{"compound": "monoclinic SiSSe", "space_group": "C2/m", "system": "(001) biaxial strain, ε = -4.5%", "method": "rVV10", "remark": "without LO-TO splitting", "highest Γ-point phonon frequency [cm-1]": 561}
{"compound": "orthorhombic Ni2Cr", "space_group": "Immm", "system": "lattice parameters set to MoNi2 values", "method": "GGA-PBEsol", "remark": "without LO-TO splitting", "highest Γ-point phonon frequency [cm-1]": 232}
{"compound": "monoclinic BaGeAs2O8", "space_group": "C2/m", "method": "GGA-PBEsol", "remark": "without LO-TO splitting", "highest Γ-point phonon frequency [cm-1]": 898}
{"compound": "K3RbAu2Sb2", "space_group": "Pm", "method": "GGA-PBEsol", "remark": "without LO-TO splitting", "highest Γ-point phonon frequency [cm-1]": 182}